the reaction CH3OH* → CH3* + OH* on Ir(111) precovered with 2.5 Me-amd per nm², 1.61 nm² cell, Me-amd: N,N'-dimethylacetamidinate
functional: harmonic transition-state theory on rev-vdW-DF2
remark: this method missed its lab check on clean surfaces' barriers; a lower path, on which other bonds change too, may exist
200 °C forward rate constant, log10(k/s⁻¹): -8.8
300 °C forward rate constant, log10(k/s⁻¹): -5.1
400 °C forward rate constant, log10(k/s⁻¹): -2.5
log10 of the reverse rate constant in s⁻¹ at 300 °C, per site at unit coverages: -5.9
log10(s$_{r}$) at 300 °C, with s$_{r}$ the reactive sticking coefficient without blocking by the layer: -14.9

reaction Rh(EtCp)(cod)* → Rh(cyclo[CH2CH2CHCHCH2CHCHCH])(EtCp)* + H* on Rh(111) precovered with 10.2 H per nm², 1.57 nm² cell, cod: 1,5-cyclooctadiene
functional: harmonic transition-state theory on RPBE//rev-vdW-DF2
remark: may be too fast, as any rise to the separated fragments isn't counted; the reactant is unbound in this method, so this means little
200 °C forward rate constant, log10(k/s⁻¹): 5.7
300 °C forward rate constant, log10(k/s⁻¹): 6.9
400 °C forward rate constant, log10(k/s⁻¹): 7.8

surface reaction N$_{2}$H$_{4}$* → NH$_{2}$NH* + H* on the (110) face of molybdenum with 1.1 preadsorbed C6H5CH3 per nm², 1.75 nm² cell
functional: harmonic transition-state theory on rev-vdW-DF2
remark: this method missed its lab check on clean surfaces' barriers
200 °C forward rate constant, log10(k/s⁻¹): 9.1
300 °C forward rate constant, log10(k/s⁻¹): 9.8
400 °C forward rate constant, log10(k/s⁻¹): 10.3
log10 of the reverse rate constant in s⁻¹ at 300 °C, per site at unit coverages: -2.7

reaction Ru(acac)2(CO)$_{2}$* → Ru(acac)2(CO)* + CO* on Ru(0001) precovered with 15.7 Zn per nm², 1.59 nm² cell, acac: acetylacetonate
functional: harmonic transition-state theory on optB88-vdW//rev-vdW-DF2
remark: the same calculation in rev-vdW-DF2 missed its lab check on clean surfaces' barriers; may be too fast, as any rise to the separated fragments isn't counted
200 °C forward rate constant, log10(k/s⁻¹): -5.0
300 °C forward rate constant, log10(k/s⁻¹): -2.0
400 °C forward rate constant, log10(k/s⁻¹): 0.1
base-10 logarithm of the reactive sticking coefficient at 300 °C: -15.0